Simulation summary

wurtzite silicon carbide; PBEsol; total energy with respect to the Cm structure -848.5 meV/atom
ordered Ga₀.₅Al₀.₅N [No. 156]; PBE; total energy with respect to the Cm structure 3.15 meV/atom